First-principles data

r2SCAN ΔSCF on r2SCAN+rVV10 geometries run on hydroxylated wurtzite ZnO(0001), with 5.6 bridging OH per nm², surface O atom (bonded to H and 2 Zn; donating an H bond to O; 0.2 Å above the adsorbate-free surface's top heavy atom) beside the adsorbed product of the step O-ZnEt* + H2O2 → O-Zn(OEt)* + H2O (earlier: ZnEt2 binds at O-H and loses Et as C2H6), coverage 0.92 per nm² (remark: its lab check passed, but had no case like this; the slab has an unscreened polarization field; the product may have lower forms) finished: final-state (screening) part of the O 1s shift (relative to the substrate's own line) = 0.73 eV